{"compound": "AlN (P63mc) with Sb on 2.78% of the N sites (1.3×10²¹ cm⁻³)", "system": "periodic array of neutral dopants, at the undoped r2SCAN lattice, no spin-orbit coupling", "method": "r2SCAN", "remark": "not checked against measurements", "computed mean energy of the in-gap dopant band (VBM = 0) [eV]": 1.72, "computed lower edge of the in-gap impurity band relative to the VBM [eV]": 1.43, "computed in-gap impurity band top (VBM = 0) [eV]": 2.09, "fractional occupancy f of the in-gap impurity band [%]": 100, "fraction of the in-gap impurity band localized on Sb [%]": 50, "weight of the in-gap impurity band on the neighbors of Sb [%]": 12}